Computed values

Task: estimate the r²SCAN+SOC result for Nb substituting for Ge in Mg2GeO4 [Imma] (1 in 4).
Answer: net spin moment of the cell 0.994 μB, largest spin moment on one atom 0.747 μB and largest orbital moment on one atom, in size 0.020 μB

Q: What does HSE06 give for the (100) ThAsS surface [P4/nmm] (t$_{film}$ = 9.9 Å)?
A: The calculated band gap is 0.00 eV.

Q: What does r²SCAN give for Ca$_3$Cu$_7$Ga$_2$ [C2/m]?
A: The density of states within about 0.4 eV of the Fermi level is 0.447 states/eV per atom.

Q: What does PBEsol give for a sheet of CaTlBr$_3$?
A: The calculated widest gap near the Fermi level is 3.816 eV and the calculated gap between filled and empty levels is 3.816 eV.

Q: What does HSE12s give for the (10$\bar{1}$0) Sc$_3$Ru$_3$BP$_2$ surface [P$\bar{6}$2m] (t$_{film}$ = 16.9 Å)?
A: The density of states within about 0.2 eV of the Fermi level is 0.241 states/eV per atom.

Q: What does MS-B86bl give for a Sr-for-Ta substitution in M-YTaO$_4$ (substitution level 1/4)?
A: The net spin moment of the cell is 3.001 μB and the largest spin moment on one atom is 0.508 μB.

Q: What does AM05 give for a Cd-for-Zn substitution in a sheet of SnZnSSe (substitution level 1/9) (remark: doubtful)?
A: The ionization potential is 5.61 eV.

Q: What does PBEsol+DMFT give for a Cr-for-Te substitution (3-fold site) in rhombohedral As$_2$Te$_3$ (substitution level 1/21)?
A: The largest lasting moment of a d shell in the paramagnet is 3.762 μB and the largest instantaneous moment of a d shell is 3.926 μB.

Q: What does PBEsol give for the (110) BaLa$_8$Ir$_4$ surface [C2/m] (t$_{film}$ = 8.2 Å)?
A: The work function is 2.69 eV.

Task: estimate the PBEsol result for a neutral missing O atom (site 2 of 8) in Cd$_3$Ga$_2$HfO$_8$ [Cm] (simulation box of 28 atoms).
Answer: calculated gap between filled and empty levels 0.062 eV

Task: estimate the HSE06 result for La$_3$Pd$_2$NiSn$_3$ [P$\bar{6}$2m].
Answer: density of states within about 0.2 eV of the Fermi level 0.220 states/eV per atom

Q: What does r²SCAN give for an Au-for-Cu substitution (site 4 of 4) in Mo$_3$Cu$_4$Al$_4$ [Cm] (substitution level 1/12)?
A: The lattice constant a is 9.086 Å, the lattice constant b is 3.674 Å, the lattice constant c is 9.659 Å, the mean distance from the doped site to its 11 nearest neighbours is 2.688 Å and the change in volume per atom is 1.335 %.

Task: estimate the r²SCAN result for a neutral missing Ni atom (next to 6 Cu, 2 Ni and 4 Sn) in Ni$_3$Cu$_3$Sn$_2$ [Pmmm] (32-atom supercell, referenced to the pure elements).
Answer: formation energy 0.47 eV

Task: estimate the r²SCAN result for Mg4ZrZn5 [P4/mmm] (remark: doubtful).
Answer: density of states within about 0.2 eV of the Fermi level 0.302 states/eV per atom

Q: What does HSE06 give for the (100) TiHf$_2$NbO$_8$ surface [Cmmm] (t$_{film}$ = 10.1 Å) (remark: doubtful: it includes the strain energy of another functional's geometry)?
A: The surface energy is 1.20 J/m2.

Task: estimate the vdW-DF2 result for a Sb-for-S substitution in Li$_2$PbSnS$_2$Se$_2$ [C2] (substitution level 1/8).
Answer: net spin moment of the cell 1 μB and largest spin moment on one atom 0.575 μB

Q: What does vdW-DF3-opt2 give for PdCu4In [F-43m]?
A: The density of states within about 0.4 eV of the Fermi level is 0.364 states/eV per atom.

Q: What does PBEsol give for Gd$_5$Se$_2$O$_{10}$Br$_3$ [C2/m]?
A: The lattice constant a is 12.29 Å, the lattice constant b is 5.469 Å and the lattice constant c is 10.01 Å.

Q: What does PBEsol give for Ta2W2Mo [R-3m]?
A: The elastic constant C33 is 398.6 GPa, the elastic constant C44 is 112.6 GPa, the Poisson's ratio (Hill average) is 0.332, the longitudinal speed of sound in a polycrystal is 4.886 km/s, the transverse speed of sound in a polycrystal is 2.450 km/s and the elastic Debye temperature is 323.0 K.

Task: estimate the r²SCAN result for Cr$_2$Pd$_2$Ag$_3$Au [Fmmm].
Answer: density 10.74 g/cm³, mean distance to the nearest neighbour 2.809 Å, lattice constant a 7.872 Å, lattice constant b 8.020 Å, lattice constant c 8.202 Å and mean distance from Au to its 12 nearest neighbours 2.840 Å

Q: What does r²SCAN give for the (100) surface of Nb8V2Mo [C2/m] (15.1 Å film)?
A: The density of states within about 0.2 eV of the Fermi level is 1.274 states/eV per atom.

Task: estimate the PBEsol result for BaCoRhGe$_2$ [I$\bar{4}$m2].
Answer: density of states within about 0.2 eV of the Fermi level 0.344 states/eV per atom, shear modulus (Hill average) 43.02 GPa, Young's modulus (Hill average) 107.7 GPa, elastic constant C11 148.4 GPa, elastic constant C12 64.08 GPa and elastic constant C13 53.55 GPa

Task: estimate the r²SCAN-L result for Nb$_3$VO$_8$ [C2/m] (remark: doubtful: it includes the strain energy of another functional's geometry).
Answer: energy of mixing from VO2 and NbO2 in the Cmcm structure -59.19 meV/atom

Task: estimate the PBEsol result for the (001) SrLaAu$_3$ surface [Cmcm] (t$_{film}$ = 4.6 Å).
Answer: surface energy 0.91 J/m2

Q: What does r²SCAN give for the (010) Sc$_2$Ag$_2$SnS$_6$ surface [C2/m] (t$_{film}$ = 11.2 Å)?
A: The calculated band gap is 1.26 eV.

Q: What does r²SCAN+rVV10 give for the (001) HgPb$_2$Br$_4$ surface [C2/m] (t$_{film}$ = 21.7 Å)?
A: The electron affinity is 4.49 eV.

Q: What does HISS give for the (110) surface of Ag4Al [I4/m] (13.5 Å film) (remark: doubtful: it includes the strain energy of another functional's geometry)?
A: The surface energy is 1.08 J/m2.

Task: estimate the HSE06 result for Sr3SiCl2 [Immm].
Answer: volume 31.8 Å³/atom

Task: estimate the WC result for a Ge-for-C substitution (site 1 of 2) in ZrTa$_4$C$_3$ [P6$_3$/mmc] (doped with 16.7% germanium).
Answer: density of states within about 0.4 eV of the Fermi level 0.597 states/eV per atom

Task: estimate the PBEsol+DMFT result for the (101) MnFe$_2$F$_8$ surface [I$\bar{4}$2m] (t$_{film}$ = 8.7 Å) (remark: not the ground state).
Answer: largest lasting moment of a d shell in the paramagnet 4.905 μB and largest instantaneous moment of a d shell 4.915 μB

Task: estimate the r²SCAN result for Ir3Ni7 [C2/m].
Answer: lattice constant a 12.96 Å, lattice constant b 3.619 Å and lattice constant c 5.079 Å

Task: estimate the PBEsol result for a neutral Se-on-S antisite in PbSn2S2Se [P21] (24-atom cell).
Answer: calculated widest gap near the Fermi level 0.248 eV and calculated gap between filled and empty levels 0.248 eV